compound  symmetry  theory  mean imaginary part of the interband dielectric function from 800 to 2500 nm
TiMo3Ga2C2  P3m1  DFT-r2SCAN  32